Computed values

crystal; symmetry; system; theory; remark; result
zinc-blende ZnSe; F-43m; Li on Zn's site, charge -1, Td symmetry, local vibrational mode: the only one, 3-fold degenerate; DFT-r2SCAN; -; isotope shift of the harmonic wavenumber (⁶Li in place of ⁷Li at the defect's Li) 28.8 cm-1
H-terminated 4H-SiC(0001) with one H bonded to every topmost Si; -; one impact of a neutral 25 eV Ar atom, normal incidence, aim point 0.1 Å from the highest-lying Si, line–atom distances 0.10 Å (H, 1.5 Å above top) and 0.10 Å (Si, at top), 0 K slab; r²SCAN+rVV10 on r²SCAN geometries; "not checked against measurements; one trajectory, not a mean"; lasting energy change (of the relaxed slab and whatever left it, at rest, over the untouched slab and the free projectile) 3.94 eV
wurtzite GaN; P6₃mc, no. 186; In(Ga)-Mn(Ga) associate, charge -1, spin 5/2, about Cs symmetry, nucleus: N with 2 Ga at 1.88 to 1.89 Å, 1 Mn at 2.06 Å and 1 In at 2.08 Å, 2.06 Å from the atom with the most spin; PBEsol on HSE06 geometries; -; "isotropic ¹⁴N hyperfine coupling a 1.69 MHz; axial ¹⁴N hyperfine coupling b (A∥ = a + 2b) 0.39 MHz; quadrupole coupling eQVzz/h of ¹⁴N -1.23 MHz; net spin on the atom (in its Voronoi cell) 0.100 electrons"
rock-salt PbSe; Fm-3m; interstitial Zn; HSE06 + a hydrogenic model with r²SCAN's band mass; "a lower state may be missing; spin-orbit coupling matters here, and is left out; this method missed its lab check"; "transition level above valence band (+2/+1) 0.72 eV; transition level below conduction band (+2/+1) 0.00 eV; transition level above valence band (+1/0) 0.72 eV; transition level below conduction band (+1/0) 0.00 eV"
polar Pca2₁ Hf₀.₇₅Zr₀.₂₅O₂ containing Mg on 3.12% of cation sites together with compensating O-site vacancies on 1.56% of O sites; -; zero stress, single Hf₂₃Zr₈MgO₆₃ SQS, single domain, axis 1 ∥ long axis, axis 3 ∥ P (fluorite reference); DFT-r2SCAN; not checked against measurements; "elastic constant C11 361 GPa; elastic constant C22 395 GPa; elastic constant C33 397 GPa; elastic constant C23 128 GPa; elastic constant C13 106 GPa; elastic constant C12 137 GPa"
wurtzite-structured Al₀.₈₆B₀.₁₄N(0001) thin film with molybdenum-terminated MoN(0001) top and bottom electrodes shorted together; -; t = 8 cation planes, ordered alloy with the scarcer cation in zigzag chains, MoN (NiAs structure) with in-plane lattice set to the film's, uniformly polarized; TASK on r²SCAN+rVV10 geometries; "the same calculation in HSE06 missed its lab check; the electrode is strained by up to 6.4%; an interface reacted"; "electron barrier (interface that the polarization points away from) 3.06 eV; electron barrier (interface that the polarization points toward) 3.25 eV; hole barrier (interface that the polarization points away from) 3.07 eV; hole barrier (interface that the polarization points toward) 2.88 eV"
CH₂CNH on Co/Si-terminated CoSi₂(110); -; -; detailed balance with unit sticking on optB88-vdW//rev-vdW-DF2; the same calculation in rev-vdW-DF2 missed its lab check on binding energies; "log10 of the desorption rate constant in s⁻¹ (200 °C) -6.4; log10 of the desorption rate constant in s⁻¹ (300 °C) -2.1; log10 of the desorption rate constant in s⁻¹ (400 °C) 0.9"
2+/1+ couple of [Ce(SO₄)(H₂O)₇] in water; -; ligand, in any protonation state: sulfate; r²SCAN-D4/SMD//B3LYP-D4 with no outer waters and a literature proton hydration energy; "the same calculation in ωB97M-V/SMD missed its lab check; the method's mean absolute error on like measurements is 0.26 V; Ce's f orbital was held fixed, which can move it by several kJ/mol"; standard reduction potential vs SHE 1.11 V
initially bare Nb(110), after adsorbing 4.3 F per nm²; -; removal of one surface atom as Nb(g), 0.92 nm² cell; RPBE//r²SCAN+rVV10; "not checked against measurements; an upper bound"; removal energy (at the easiest site found, with any ligands taken from the surface) 7.12 eV
diamond cubic Si; -; Au(Si)-Liᵢ associate, q = -1, point group Cs, approximately C_3v; PBEsol at r²SCAN's lattice; -; bond length Li-Au (at the defect, 64-site cell, one k-point) 2.447 Å
antipolar orthorhombic (Pbca) ZrO₂ co-doped with 6.25 cat.% Zn and 6.25 cat.% Mo; -; unstressed, disorder represented by a single Zr₂₈Zn₂Mo₂O₆₄ quasirandom cell; DFT-r2SCAN; not checked against measurements; energy relative to the polar Pca21 phase 1.6 meV per formula unit
Mo; Im-3m; solute Au on the (110) surface, unreconstructed, with the step along [1-11], on the vicinal (5 4 -1) surface with terraces 11.5 Å wide, one Au per 8.1 Å of step, with Au in place of a step-edge Mo atom; DFT-PBEsol; -; "height above the unrelaxed step edge 0.02 Å; offset from the unrelaxed step edge towards the lower terrace -0.04 Å; shortest Au-Mo distance 2.74 Å"
bare anatase TiO2(101); -; "Cl atom (in Cl3Si; bonded to Si, and to Ti of the surface; one of 2 alike) of reacted SiCl4 (split into Cl3Si (on O and Ti) and Cl (on Ti)), coverage 0.86 per nm²"; r²SCAN on r²SCAN+rVV10 geometries; other products may be lower; "Bader charge of Cl (ground state) -0.72 e; Bader charge of Cl (with the core hole, counting its charge) 0.01 e; adsorbate's gain of Bader electrons with the core hole (which overstates the charge transfer) 0.17"
amorphous Ga-Zn mixed oxide with a molar Ga-to-Zn ratio of 1:2; -; "Zn atom (bonded to 4 O; 3.40 Å from the defect) at interstitial H (charge -1; as a hydroxyl; nearest metals Zn at 2.4 Å, Zn at 2.4 Å, Zn at 2.4 Å, Zn at 2.7 Å and Ga at 2.9 Å)"; HSE06 on r²SCAN geometries; "such values missed their lab check; a learned potential made the glass; it may ionize in a larger cell; metals trap two of the electrons, and in HSE06 such forms are almost never as stable as charge +1; includes a lasting rearrangement of the glass"; quadrupole coupling C_Q of ⁶⁷Zn 14.5 MHz
wurtzite ZnO; -; Ag(Zn)-Na(Zn) associate, charge 0, spin 1, about Cs symmetry, nucleus: O with 3 Zn at 1.99 to 2.02 Å and 1 Ag at 2.10 Å, 2.1 Å from the atom with the most spin, mean of 2 alike; DD-PBE0 on HSE06 geometries; -; "isotropic ¹⁷O hyperfine coupling a -23.3 MHz; axial ¹⁷O hyperfine coupling b (A∥ = a + 2b) -27.4 MHz; quadrupole coupling eQVzz/h of ¹⁷O -6.04 MHz; net spin on the atom (in its Voronoi cell) 0.350 electrons"
hydroxylated monoclinic HfO₂(001) surface (7.6 bridging OH/nm²); -; "N atom (in C11H24HfN3; bonded to 2 C and Hf, and to Hf of the surface) of reacted HfCp(NMe2)3 (turned into C11H24HfN3 (with H from the slab, on Hf and O)), θ = 0.95 nm⁻²"; HSE06 ΔSCF on r²SCAN+rVV10 geometries; "its lab check passed, but had no case like this; other products may be lower"; core-level N 1s binding energy (from the vacuum level of the adsorbate-free surface, calibrated to one measured line) 403.46 eV
corundum (Al₂O₃); -; N(O)-Zr(Al) associate, charge +1, spin 1/2, about C1 symmetry, nucleus: Zr with 5 O at 1.97 to 2.17 Å and 1 N at 2.18 Å, part of the defect, 2.18 Å from the atom with the most spin; PBEsol on HSE06 geometries; -; "quadrupole coupling eQVzz/h of ⁹¹Zr -38.8 MHz; net spin on the atom (in its Voronoi cell) 0.016 electrons"
β-Si₃N₄; -; P(Si)-P(Si) associate, M_tot = 0 μ_B at q = 0, M_tot = 1 μ_B at q = -1; DFT-r2SCAN; "it has rearranged away from the named sites; one charge is never the lowest (negative U); such values missed their lab check"; "relaxation energy (charge 0, from the geometry of charge -1) 1.98 eV; Huang Rhys factor (charge 0, from the geometry of charge -1) 28; effective phonon energy (charge 0, along the 0/-1 configuration coordinate) 67 meV; effective phonon energy (charge -1, along the 0/-1 configuration coordinate) 37 meV; emission width at 0 K (hole capture at charge -1) 0.64 eV"
HfF₄(100) with an extra HfF₄ formula unit; -; reaction HfI* + F* + SiI4(g) → HfI2* + SiFI3(g) at the added Hf atom (originally bonded to 6 F), 1.52 nm^2 surface supercell; rev-vdW-DF2//r²SCAN+rVV10; not checked against measurements; reaction energy of the ligand's uptake -0.07 eV
reaction chd* → cyclo[CH₂CHCHCHCHCH]* + H* on Ru(0001) precovered with 5.9 CH₃ per nm²; -; 1.02 nm² cell, chd: 1,3-cyclohexadiene; r²SCAN+rVV10//rev-vdW-DF2; the same calculation in rev-vdW-DF2 missed its lab check on clean surfaces' barriers; "activation barrier from the adsorbed reactant 0.29 eV; energy of the transition state less that on the clean surface, both relative to the gas 1.63 eV"
(111) face of bare aluminum; -; ordered monolayer of the alkyne C14H26 (R-C≡CH → RCC* + ½ H2, R = dodecyl), areal density 3.63 nm⁻², 1-molecule supercell; BEEF-vdW on rev-vdW-DF2 geometries; not checked against measurements; work function of the uncoated surface 4.28 eV
a-InGaZnO (In:Ga:Zn = 3:2:1); -; "O atom (bonded to 3 In and 1 Zn; 2.29 Å from the defect) at interstitial H (charge +1; as a hydroxyl; nearest metals Zn at 2.3 Å, Ga at 2.4 Å, In at 2.6 Å, Ga at 3.0 Å and In at 3.0 Å)"; LAK on r²SCAN geometries; "such values missed their lab check; a learned potential made the glass"; quadrupole coupling C_Q of ¹⁷O 2.68 MHz
layer of (001)-oriented m-HfO₂ with an amorphous SiO₂ underlayer; -; "Hf atom (bonded to 5 O at 1.89 to 2.25 Å and 1 H at 2.01 Å; bonded to the added H; 1.2 Å into the monoclinic HfO2 from the interface) at interstitial H (charge -1; 0.4 Å into the monoclinic HfO2 from the interface) in a stack"; PBEsol ΔSCF on HSE06 geometries; "atoms' shifts narrowly missed their lab check; one small model of the interface; the frozen core made Hf's shifts 21% too large in test molecules"; "core-level Hf 4f binding-energy shift (relative to the mean line inside the monoclinic HfO2 without the defect) -0.54 eV; initial-state part of the Hf 4f shift (relative to the mean line inside the monoclinic HfO2 without the defect) -0.63 eV; final-state (screening) part of the Hf 4f shift (relative to the mean line inside the monoclinic HfO2 without the defect) 0.09 eV"
rhombohedral LaAlO3; R-3c; interstitial H next to interstitial H, charge 0, Ci symmetry, local vibrational mode: the 2nd highest of 5, a hindered rotation of H2, far from harmonic; HSE06 at r²SCAN's lattice; -; harmonic wavenumber 1809 cm-1
gaseous H2CN; -; name: methaniminyl radical; binary-encounter-Bethe (BEB) theory on G0W0 levels//ωB97X-D3(BJ); not checked against measurements; "electron-impact ionization rate coefficient (Maxwellian electrons, kT = 2 eV) 5.3e-17 m³/s; electron-impact ionization rate coefficient (Maxwellian electrons, kT = 3 eV) 5.4e-16 m³/s; electron-impact ionization rate coefficient (Maxwellian electrons, kT = 5 eV) 4.3e-15 m³/s; electron-impact ionization rate coefficient (Maxwellian electrons, kT = 10 eV) 2.6e-14 m³/s"
adsorbate-free MgO(100); -; etch step PF3(g) → F (on 2 Mg) + PF2 (on 2 Mg and 1 O), with the surface's Mg-O parted (PF3 breaking its P-F bond), supercell cross-section 1.41 nm²; RPBE//r²SCAN+rVV10; "not checked against measurements; the product is barely a minimum"; reaction energy (from the separated reactants to the product) 0.39 eV
cubic Ga₃AlP₄; P4̄3m, no. 215; point defect N(P), ordered alloy; DFT-r2SCAN; -; Bader charge of the N atom (defect charge 0) -1.76 e
NH₂NH(ad) on an Ir(111) slab preloaded with 1.2 C5H4Et groups per nm²; -; cell cross-section 1.61 nm^2; optB88-vdW//rev-vdW-DF2; "the same calculation in rev-vdW-DF2 missed its lab check on clean surfaces; the clean surface's cell may differ in width"; change in adsorption energy from the clean surface (positive if weaker) 0.37 eV
the gas-phase dissociation Sc(OH)(OEt)2 → Sc(OH)(OEt) + OEt; -; -; CCSD(T)//ωB97X-D3(BJ); "not checked against measurements; a structure keeps a stray imaginary mode"; bond dissociation energy at 0 K 5.06 eV
Ga₂O₃ in the amorphous state; -; "O atom (bonded to 3 Ga; 3.99 Å from the defect) at an O vacancy (charge 0; the missing O was bonded to 3 Ga; nearest metals Ga at 1.4 Å, Ga at 1.7 Å, Ga at 2.3 Å, Ga at 3.0 Å and Ga at 3.6 Å)"; DFT-r2SCAN; "not checked against measurements; a learned potential made the glass; with the core hole its sign may differ"; "initial-state O 1s binding-energy shift (relative to its element's mean in the defect-free film) -0.24 eV; initial-state O 1s binding-energy shift (relative to the same atom without the defect) -0.08 eV"
bare Co(0001); -; ordered monolayer of the carboxylic acid C13H23F3O2 (R-COOH → RCOO* + ½ H2, R = 12,12,12-trifluorododecyl), 4.76 molecules per nm², 1 per cell; BEEF-vdW on rev-vdW-DF2 geometries; not checked against measurements; "reaction energy per molecule (from the uncoated surface and the gas, negative if favourable) -1.47 eV; work function of the uncoated surface 5.14 eV"
zinc blende GaAs; F4̄3m, no. 216; point defect Irᵢ, charge +2, spin 1/2, about Cs symmetry, nucleus: Ga with 4 As at 2.46 to 2.47 Å, 4.14 Å from the atom with the most spin; PBEsol on HSE06 geometries; -; net spin on the atom (in its Voronoi cell) 0.021 electrons